Calculated properties

PBEsol on HSE06 geometries run on zinc-blende SiGe [F-43m], B on Ge's site next to interstitial F, an ordered alloy, charge -1, spin 1/2, about Cs symmetry, nucleus: Ge with 4 Si at 2.40 to 2.41 Å, 3.25 Å from the atom with the most spin (remark: this charge is never the stable one; probably depends on the cell's size; the isotropic part lacks core polarization) finished: isotropic ⁷³Ge hyperfine coupling a = -19.3 MHz, axial ⁷³Ge hyperfine coupling b (A∥ = a + 2b) = 0.17 MHz
LAK on r²SCAN geometries run on amorphous mixed oxide of indium, gallium and zinc in the atomic proportions 4:1:1, O atom (bonded to 3 In; 2.76 Å from the defect) at an O vacancy (charge +2; the missing O was bonded to 4 In; nearest metals In at 2.2 Å, In at 2.4 Å, In at 2.5 Å, In at 2.7 Å and In at 3.6 Å) (remark: such values missed their lab check; a learned potential made the glass) finished: quadrupole coupling C_Q of ¹⁷O = 3.62 MHz
r2SCAN run on amorphous mixed oxide of indium, gallium and zinc in the atomic proportions 1:1:2, O atom (bonded to 1 In, 1 Ga and 1 Zn; 2.91 Å from the defect) at an O vacancy holding one H (charge -1; as H on metal; the missing O was bonded to 1 In, 1 Ga and 1 Zn; nearest metals Ga at 1.7 Å, In at 2.2 Å, Zn at 2.4 Å, Zn at 3.1 Å and Zn at 3.2 Å) (remark: such values missed their lab check; a learned potential made the glass; it may ionize in a larger cell; metals trap two of the electrons, and in HSE06 such forms are almost never as stable as charge +1) finished: quadrupole coupling C_Q of ¹⁷O = 5.58 MHz, field-gradient asymmetry η = 0.57
r2SCAN run on B-substituted InGaZnO4 (R3m, 25% of the Zn sublattice, 3.1×10²¹ cm⁻³), Ga/Zn layer-ordered crystal, periodic neutral dopants on Cs sites, pristine r2SCAN cell, no SOC (remark: the same calculation in HSE06 missed its lab check; the host is distorted throughout the cell; another form is close in energy, and other methods may prefer it) finished: calculated change in the band gap (undoped host with as many electrons in jellium) = -0.003 eV, rise of the absorption edge (undoped host with as many electrons in jellium) = 1.999 eV, optical effective mass (undoped host with as many electrons in jellium) = 0.656 m_e, unscreened plasma energy (undoped host with as many electrons in jellium) = 2.54 eV
rev-vdW-DF2 run on AlN(0001) surface with 75% of the surface Al sites terminated by OH and 25% by H2O, band of the O-H stretch of weakly hydrogen-bonded OH bonded to Al (the lower in wavenumber of 2 such; 6 modes per cell), in-plane cell area of 1.0 nm² (remark: not checked against measurements; the slab has an unscreened polarization field) finished: infrared intensity (per cell, field normal to the surface) = 38 km/mol
r2SCAN run on amorphous In-Zn oxide (In:Zn = 2:1), O atom (bonded to 2 In and 2 Zn; 3.50 Å from the defect) at an O vacancy (charge 0; the missing O was bonded to 3 In and 1 Zn; nearest metals In at 1.7 Å, In at 2.2 Å, Zn at 2.3 Å, In at 2.7 Å and Zn at 3.4 Å) (remark: not checked against measurements; a learned potential made the glass; it may ionize in a larger cell; with the core hole its sign may differ) finished: initial-state O 1s binding-energy shift (relative to its element's mean in the defect-free film) = 0.21 eV, initial-state O 1s binding-energy shift (relative to the same atom without the defect) = 0.08 eV
B3LYP-D4/C-PCM run on TS2 for Si–N bond cleavage of Si(OH)3–NHSi(OH)3 by OH⁻/N(CH3)4⁺ in water, a cluster model of Si₃N₄, 3 further explicit waters, etchant at 1 mol/L, its parts already together, associative path; at this point: H transfer finished: Si-N distance (bond to the leaving group) = 1.936 Å, magnitude of the imaginary frequency = 1055 cm-1
HSE06 on r²SCAN+rVV10 geometries run on Mg-doped polar orthorhombic Hf0.5Zr0.5O2 (Pca2₁) with Mg on 6.25% of cation sites and charge-compensating vacancies on 3.12% of O sites, Hf15Zr15Mg2O62 SQS supercell, one configuration, matched to the polar phase's (111) plane at +2% biaxial strain, own lowest-energy orientation (remark: not checked against measurements) finished: highest filled level relative to the polar Pca21 film's (aligned at the anions) = 0.02 eV, lowest empty level relative to the polar Pca21 film's (aligned at the anions) = 0.09 eV
r²SCAN+rVV10 run on bare Al(111) slab, surface Al atom (bonded to 7 Al, and to N and O of the adsorbate; 0.3 Å above the adsorbate-free surface's top heavy atom) beside reacted NO (split into N (on Al) and O (on Al)), coverage 0.91 × 10¹⁴ cm⁻² (remark: other products may be lower) finished: shortest bond length Al-Al = 2.77 Å, longest bond length Al-Al = 3.01 Å, bond length Al-N (to the adsorbate) = 1.82 Å, bond length Al-O (to the adsorbate) = 1.83 Å
HSE06 run on cuprite (Cu2O), rhodium at the copper position (Rh(Cu)), using elemental reference phases for the atomic chemical potentials (remark: a hybrid suits this metal reservoir poorly; not checked against measurements) finished: formation energy with Fermi level in mid gap = 1.22 eV, most stable charge with Fermi level in mid gap = 0.00 e, formation energy with Fermi level at valence band top (charge +1) = 0.80 eV, formation energy with Fermi level at valence band top (charge 0) = 1.22 eV, formation energy with Fermi level at valence band top (charge -1) = 2.74 eV
HSE06 run on bixbyite In2O3 [Ia-3], Si on O's site, charge +4, Si relaxed off the site, like an interstitial beside a vacancy finished: on-site force constant of Si (softest direction) = 39.9 eV/Å², on-site force constant of Si (intermediate direction) = 46.3 eV/Å², on-site force constant of Si (stiffest direction) = 52.0 eV/Å²
HSE06 + one-dimensional multiphonon theory run on m-HfO2, nitrogen-nitrogen pair (N(O)–N(O)), first O site 3-coordinate by Hf, mean 2.08 Å, second O site 3-coordinate by Hf, mean 2.08 Å, spin-only moments 1 μB (charge +3) and 2 μB (charge +2), charge +2 in a higher-lying local minimum (remark: it has rearranged away from the named sites; other routes probably dominate; such values missed their lab check badly, and real capture can be far faster) finished: direct multiphonon capture cross-section at 300 K (electron capture at charge +3) = 3.4e-23 cm², direct multiphonon capture cross-section at 150 K (electron capture at charge +3) = 4.4e-24 cm², direct multiphonon capture cross-section at 450 K (electron capture at charge +3) = 3.9e-22 cm², direct multiphonon capture coefficient at 300 K (electron capture at charge +3) = 3.2e-16 cm³/s, activation energy of the capture cross-section near 300 K (electron capture at charge +3) = 0.13 eV
PBEsol ΔSCF on r²SCAN geometries run on orthorhombic Hf0.5Zr0.5O2 between TiN(111) electrodes, Ti atom (bonded to 3 N at 2.07 to 2.13 Å, 1 O at 2.16 Å and 1 Hf at 3.43 Å; 2.0 Å from the defect's centre; in the electrode's outer plane that the polarization points away from) at an O vacancy (1.4 Å outside the electrode's outer plane that the polarization points away from) in a stack (remark: atoms' shifts narrowly missed their lab check; one small model of the interface; the stack's own moments are left out) finished: core-level Ti 2p binding-energy shift (relative to the same atom without the defect) = -0.21 eV, initial-state part of the Ti 2p shift (relative to the same atom without the defect) = -0.24 eV, final-state (screening) part of the Ti 2p shift (relative to the same atom without the defect) = 0.03 eV
r²SCAN with half a core hole run on amorphous Ga-Zn oxide (Ga:Zn = 2:1), O atom (neighbours Ga at 1.88 Å (which has 5 O), Zn at 1.98 Å (6 O), Ga at 1.99 Å (5 O), Zn at 2.13 Å (5 O)), defect-free, quenched sample 3, 1 eV broadening, energy scale calibrated to ZnO's measured peak (remark: not checked against measurements; a learned potential made the glass) finished: peak cross-section of the O K-edge absorption (1st of 3 peaks) = 1.16 Mb, peak cross-section of the O K-edge absorption (2nd of 3 peaks) = 1.32 Mb, peak cross-section of the O K-edge absorption (3rd of 3 peaks) = 0.40 Mb
DD-PBE0 on HSE06 geometries run on MgO [Fm-3m], nitrogen-nitrogen pair (N(O)–N(O)), charge -1, spin 1/2, about D2h symmetry, nucleus: O with 6 Mg at 2.05 to 2.16 Å, 3.02 Å from the atom with the most spin, mean of 4 alike finished: isotropic ¹⁷O hyperfine coupling a = 4.10 MHz, axial ¹⁷O hyperfine coupling b (A∥ = a + 2b) = -0.30 MHz, quadrupole coupling eQVzz/h of ¹⁷O = 0.58 MHz, net spin on the atom (in its Voronoi cell) = -0.002 electrons
r2SCAN run on amorphous In-Ga-Zn oxide (In:Ga:Zn = 3:1:1), In atom (bonded to 6 O at 2.09 to 2.49 Å), defect-free, quenched sample 5 (remark: such values missed their lab check, which had only other elements; a learned potential made the glass) finished: quadrupole coupling C_Q of ¹¹⁵In = 244 MHz, field-gradient asymmetry η = 0.61
PBEsol on rescaled r²SCAN geometries run on Au [Fm-3m], Cl trapped at a vacancy (remark: not checked against measurements; the small cell strains the interstitial, raising its energy) finished: log10 of the vacancies per host atom needed to trap half of the Cl (100 °C) = -39.1, log10 of the vacancies per host atom needed to trap half of the Cl (400 °C) = -21.9, log10 of the vacancies per host atom needed to trap half of the Cl (800 °C) = -13.9
RPBE on rescaled r²SCAN geometries run on Nb4N3 [I4/mmm], interstitial hydrogen (H(i)) diffusion (remark: not checked against measurements; a lower path may have been missed) finished: migration barrier for diffusion in three dimensions (without zero-point energy) = 3.26 eV, migration barrier for diffusion in three dimensions (with zero-point energy from r2SCAN) = 3.38 eV
PBEsol on HSE06 geometries run on zincite (ZnO), rhodium at the zinc position (Rh(Zn)), charge +2, spin 1/2, about Cs symmetry, nucleus: Zn with 4 O at 1.94 to 2.06 Å, 3.42 Å from the atom with the most spin, mean of 2 alike (remark: the isotropic part lacks core polarization) finished: isotropic ⁶⁷Zn hyperfine coupling a = 5.78 MHz, axial ⁶⁷Zn hyperfine coupling b (A∥ = a + 2b) = 1.07 MHz
harmonic transition-state theory on rev-vdW-DF2 run on reaction SiH3SiH2SiH2* → SiH2SiH2* + SiH3* on Mo/Si-terminated tetragonal MoSi2(110) (remark: this method missed its lab check on barriers; a bond is so stretched that an adsorbate may be little more than its pieces) finished: log10 of the forward rate constant in s⁻¹ (200 °C) = 8.3, log10 of the forward rate constant in s⁻¹ (300 °C) = 9.1, log10 of the forward rate constant in s⁻¹ (400 °C) = 9.7
rev-vdW-DF2 run on adsorbate-free Co(0001) surface, ordered monolayer of the alcohol C10H5F17O (R-OH → RO* + ½ H2, R = 1H,1H,2H,2H-perfluorodecyl), 3.81 molecules/nm², 2 per cell finished: number of gauche bonds in the tails = 0 per cell, mean number of bonds to the surface = 3 per molecule, mean bond length from the molecule's O to the surface's Co = 1.99 Å
r2SCAN run on amorphous In-Ga-O with In:Ga = 1:5, Ga atom (bonded to 5 O; to 4 O without the defect; 3.67 Å from the defect) at an O vacancy holding one H (charge +1; as H on metal; the missing O was bonded to 1 In and 2 Ga; nearest metals Ga at 1.8 Å, In at 2.3 Å, Ga at 3.0 Å, Ga at 3.6 Å and Ga at 3.7 Å) (remark: such values missed their lab check; a learned potential made the glass; includes a lasting rearrangement of the glass) finished: quadrupole coupling C_Q of ⁷¹Ga = -13.6 MHz, field-gradient asymmetry η = 0.76
LC-ωPBE-D3(BJ)/SMD//B3LYP-D4 run on wet-etch step in which aqueous H3O⁺ cleaves the Si-Si bond of the Si cluster model SiH2(OH)-SiH3 by acid hydrolysis, direct mechanism with no adduct intermediate, 3 additional explicit waters, etchant concentration 1 mol/L (remark: this method missed its lab check; probably too high, as the hydronium must stay beside the bond) finished: Gibbs energy of the reactant complex relative to the separated reactants (25 °C) = 32.2 kJ/mol, Gibbs energy of the transition state relative to the separated reactants (Si-O forms, Si-Si breaks and 3 H transfers, 25 °C) = 168.4 kJ/mol, Gibbs energy of the product complex relative to the separated reactants (25 °C) = -55.5 kJ/mol
r²SCAN+rVV10 run on β-Si3N4 (10-10) facet taken from the bare state to a loading of 3.0 adsorbed HBr per nm², surface area of 1.32 nm² per cell (remark: a rebuilt layer, which a real surface needn't reach; from a provisional projection) finished: mean ICOHP of the intact back bonds to Si before the modification (surface N bonded to 1 H of the added atoms) = -10.63 eV, mean ICOHP of the intact back bonds to Si after the modification (surface N bonded to 1 H of the added atoms) = -8.54 eV
transition-state theory on ωB97M-V//r²SCAN+rVV10 run on α-cristobalite SiO2(101) with 4.9 single silanols per nm², reaction O-Sb(OEt)2* + H2S → O-Sb(OEt)(SH)* + EtOH (co-reactant's ligand exchange; following O-H* + Sb(OEt)3 → O-Sb(OEt)2* + EtOH; the grafted Sb is bonded to one O of the surface), 1.63 nm² cell (remark: r2SCAN+rVV10 missed its lab check on barriers) finished: log10 of the rate of crossing the barrier in s⁻¹ (from the gas at 1 Torr, per free site, 100 °C) = -0.9, log10 of the rate of crossing the barrier in s⁻¹ (from the gas at 1 Torr, per free site, 200 °C) = -0.4, log10 of the rate of crossing the barrier in s⁻¹ (from the gas at 1 Torr, per free site, 300 °C) = -0.1, log10 of the rate of crossing the barrier in s⁻¹ (from the gas at 1 Torr, per free site, 400 °C) = 0.2, log10 of the rate constant of crossing the barrier in s⁻¹ (from the adsorbed state, 100 °C) = 4.4, log10 of the rate constant of crossing the barrier in s⁻¹ (from the adsorbed state, 200 °C) = 5.8
rev-vdW-DF2 run on CH3CH2I adsorbed on Ru(0001) precovered with 2.0 CH2CHCHCH2 per nm², 1.02 nm² cell (remark: this method missed its lab check on clean surfaces) finished: adsorption energy (negative if bound) = -1.23 eV, change in adsorption energy from the clean surface (positive if weaker) = 0.20 eV
r²SCAN+rVV10 run on fluorinated anatase TiO2(101), with 5.2 terminal F and 5.2 bridging F per nm², O atom (bonded to H and C, and to Ti of the surface; donating an H bond to F) of intact adsorbed MeOH, coverage 0.86 × 10¹⁴ cm⁻² finished: bond length O-H = 0.98 Å, bond length O-C = 1.44 Å, bond length O-Ti (to the surface) = 2.18 Å, hydrogen-bond length from H to its acceptor (donated to F) = 1.76 Å, height above the adsorbate-free surface's top heavy atom = 0.1 Å
G0W0@ωB97X-D3(BJ)//ωB97X-D3(BJ) run on gaseous Mo(CO)4(SMe2), name: tetracarbonyl(dimethyl sulfide)molybdenum (remark: not checked against measurements) finished: binding energy of occupied level 19 (counted from the highest, with levels of like energy grouped) = 18.3 eV, binding energy of occupied level 20 (counted from the highest, with levels of like energy grouped) = 18.6 eV, binding energy of occupied level 21 (counted from the highest, with levels of like energy grouped) = 20.6 eV, binding energy of occupied level 22 (counted from the highest, with levels of like energy grouped) = 23.7 eV, binding energy of occupied level 23 (counted from the highest, with levels of like energy grouped) = 26.0 eV, binding energy of occupied level 24 (counted from the highest, with levels of like energy grouped) = 33.3 eV
r²SCAN+rVV10 on rev-vdW-DF2 geometries run on adsorbate-free Pt(111) surface, ordered monolayer of the carboxylic acid C7H6O2 (R-COOH → RCOO* + ½ H2, R = phenyl), 3.75 molecules/nm², 1 per cell (remark: this kind of calculation missed its lab check; such changes were mostly too negative) finished: change in work function on coating = -2.10 eV
LDA + Kubo-Greenwood on PBEsol geometries run on a-Ni3Si, rapidly quenched liquid, ferromagnetic starting configuration, no atomic motion (remark: the same calculation in PBEsol missed its lab check on glasses; one sample is partly crystalline; a learned potential made the glass) finished: residual resistivity of one spin channel alone (spin parallel to the starting moments) = 180 μΩ cm, residual resistivity of one spin channel alone (spin antiparallel to the starting moments) = 180 μΩ cm
r²SCAN ΔSCF on HSE06 geometries run on amorphous Al2O3 on an amorphous InGa3Zn2O8 substrate, Ga atom (bonded to 3 O at 1.86 to 1.98 Å and 1 Zn at 2.39 Å; 1.4 Å from the defect's centre; 0.6 Å into the amorphous InGa3Zn2O8 from the interface) at an O vacancy (charge 0; 0.2 Å into the amorphous InGa3Zn2O8 from the interface) in a stack (remark: atoms' shifts narrowly missed their lab check; one small model of the interface) finished: core-level Ga 2p binding-energy shift (relative to the same atom without the defect) = -0.83 eV
PBEsol on r²SCAN+rVV10 geometries run on freestanding GaN thin film with (0001) orientation and 6 cation layers derived from the wurtzite structure (P63mc), NH2⁻/H⁺ adsorbed on the positive/negative polar surface, 1 of each per 2×2 supercell of area 35 Å² (remark: not checked against measurements; unsure, as the film's gap is nearly or fully closed in r2SCAN+rVV10; without spin, though a triplet is lower in r2SCAN+rVV10; includes the effect of the field from its faces' net charge; it may have no barrier to the lower form; only metastable) finished: excess energy per surface area (mean of both faces, relative to the crystal and free NH3 at 0 K) = 2.037 J/m², energy relative to the bulk wurtzite (P63mc) phase and free NH3 at 0 K = 372.2 meV per cation, energy change from the bare film (per pair of charges put on the faces, taking up NH3, negative if favorable) = -4.595 eV